Computed values

crystal  space group  case  functional  remark  result
Ag$_{3}$Sb  Pmmn, no. 59  Pb on the Ag site (site 1 of 2), doped with 8.33% lead  GGA-PBEsol  -  average DOS within approximately ±0.4 eV of the Fermi level 0.303 states/eV per atom
FeNi$_{3}$B$_{4}$  Pm, no. 6  -  GGA-PBE  -  average DOS within approximately ±0.4 eV of the Fermi level 0.448 states/eV per atom
C15 ScNi$_{2}$  -  Cu on the Ni site, doped with 6.25% copper  LDA  -  average DOS within approximately ±0.4 eV of the Fermi level 0.721 states/eV per atom
delta-AuSn  P6$_{3}$/mmc, no. 194  -  rev-vdW-DF2  -  average DOS within approximately ±0.4 eV of the Fermi level 0.333 states/eV per atom
rocksalt hafnium(IV) carbide  -  neutral vacancy on the Hf sublattice, 32-atom supercell  r²SCAN  -  average DOS within approximately ±0.4 eV of the Fermi level 0.233 states/eV per atom
Te$_{3}$Se  Im-3m, no. 229  -  r²SCAN  -  average DOS within approximately ±0.4 eV of the Fermi level 0.568 states/eV per atom
PtIn2  Fm-3m  Sn substituting for In, 1 in 16  LDA (VWN)  -  average DOS within approximately ±0.4 eV of the Fermi level 0.429 states/eV per atom
ordered Co$_{2}$Hf$_{0.5}$Zr$_{0.5}$Si$_{2}$  P4/mmm, no. 123  -  AM05  -  average DOS within approximately ±0.4 eV of the Fermi level 0.543 states/eV per atom
HfNbS$_{4}$  P-3m1, no. 164  Bi on the S site (next to 3 Nb), doped with 25% bismuth  AM05  -  average DOS within approximately ±0.4 eV of the Fermi level 0.416 states/eV per atom
SrZn13  Fm-3c  neutral Zn interstitial, 28-atom cell  GGA-PBE  -  average DOS within approximately ±0.4 eV of the Fermi level 0.206 states/eV per atom
CuGaTe$_{2}$ (copper gallium ditelluride)  R3m, no. 160  P on the Te site (next to 1 Cu and 3 Ga), doped with 7.14% phosphorus  GGA-PBEsol  -  average DOS within approximately ±0.4 eV of the Fermi level 0.186 states/eV per atom
D019 ZrNi$_{3}$  -  -  GGA-PBEsol  -  average DOS within approximately ±0.4 eV of the Fermi level 0.348 states/eV per atom
ordered Sn$_{0.5}$Ge$_{0.25}$Si$_{0.25}$  P3m1, no. 156  neutral Si antisite on the Sn site (next to 3 Ge and 1 Si), 32-atom supercell  GGA-PBEsol  -  average DOS within approximately ±0.4 eV of the Fermi level 0.166 states/eV per atom
CsCl-type SrCd  -  In on the Cd site, doped with 25% indium  GGA-PBEsol  -  average DOS within approximately ±0.4 eV of the Fermi level 0.652 states/eV per atom
RuIrO$_{4}$  P-42$_{1}$m, no. 113  neutral Ru antisite on the Ir site, 24-atom supercell  SCAN  -  average DOS within approximately ±0.4 eV of the Fermi level 0.465 states/eV per atom
NiIrGe  P4/nmm  -  GGA-PBE  doubtful: the average over energy may be far from the value at the Fermi level itself, and can even change the other way  average DOS within approximately ±0.4 eV of the Fermi level 0.848 states/eV per atom
rutile CrO2  P42/mnm  -  r²SCAN  -  average DOS within approximately ±0.4 eV of the Fermi level 0.235 states/eV per atom; near-E$_{F}$ spin polarization 100 %; maximum local spin moment 2.241 μ_B
Hf$_{4}$CN$_{3}$  Pm-3m, no. 221  neutral vacancy on the Hf sublattice (next to 6 N), 32-atom supercell  r²SCAN  -  average DOS within approximately ±0.4 eV of the Fermi level 0.207 states/eV per atom
fluorite-type titanium(II) hydride  -  neutral N in an interstitial position, 48-atom supercell  r²SCAN  -  average DOS within approximately ±0.4 eV of the Fermi level 0.421 states/eV per atom
A15 Ti$_{3}$Ir  Pm-3n, no. 223  -  r²SCAN  -  average DOS within approximately ±0.4 eV of the Fermi level 1.232 states/eV per atom
Re$_{2}$MoO$_{9}$  P-3m1, no. 164  -  optB88-vdW  -  average DOS within approximately ±0.4 eV of the Fermi level 0.186 states/eV per atom
PtTe  R-3m  neutral N interstitial, 28-atom cell  LDA  -  average DOS within approximately ±0.4 eV of the Fermi level 0.470 states/eV per atom
pyrite iridium(IV) oxide  -  -  GGA-PBEsol  doubtful  average DOS within approximately ±0.4 eV of the Fermi level 0.608 states/eV per atom
RhCd2  P4/mmm  Pd substituting for Rh, under -0.8% of biaxial strain in the (001) plane, 25% Pd  RPBE  -  average DOS within approximately ±0.4 eV of the Fermi level 0.311 states/eV per atom
TaMo  Pm-3m  -  WC  -  average DOS within approximately ±0.4 eV of the Fermi level 0.672 states/eV per atom; unscreened plasma energy averaged over polarisation directions 8.200 eV; mean ρ$_{0}$ × λ over crystal directions 6.622 10⁻¹⁶ Ω m²
Ga$_{2}$NP  P3m1, no. 156  neutral vacancy on the N sublattice, 36-atom supercell  GGA-PBE  -  average DOS within approximately ±0.4 eV of the Fermi level 0.141 states/eV per atom
ScZrCu$_{2}$  P4/mmm, no. 123  neutral Sc antisite on the Cu site, 32-atom supercell  GGA-PBEsol  -  average DOS within approximately ±0.4 eV of the Fermi level 1.069 states/eV per atom
V$_{3}$Co$_{2}$NiSi$_{3}$  P3m1, no. 156  Mn on the Ni site, 1 out of 4  GGA-PBE  -  average DOS within approximately ±0.4 eV of the Fermi level 0.492 states/eV per atom; near-E$_{F}$ spin polarization 4.68 %; net magnetic moment of the simulation cell (spin only) 0.736 μ_B; maximum local spin moment 0.264 μ_B
CoNi$_{3}$Si$_{8}$  Cmmm, no. 65  Cu on the Ni site (site 1 of 2), 1 out of 6  GGA-PBE  -  average DOS within approximately ±0.4 eV of the Fermi level 0.270 states/eV per atom
NbWS$_{3}$Se  P3m1, no. 156  -  GFN1-xTB (tight binding)  -  average DOS within approximately ±0.4 eV of the Fermi level 0.538 states/eV per atom
LiHg  R-3m  -  GGA-PBEsol  -  average DOS within approximately ±0.4 eV of the Fermi level 0.331 states/eV per atom
ordered Sr$_{0.625}$Ca$_{0.375}$  I4/mmm, no. 139  Zr on the Ca site (next to 2 Ca and 10 Sr), 1 out of 12  GGA-PBE  -  average DOS within approximately ±0.4 eV of the Fermi level 1.384 states/eV per atom